Simulation summary

zinc-blende InP, As_In, q = +1, 1 unpaired spin by r2SCAN meta-GGA → As displacement from the ideal lattice site 0.00 Å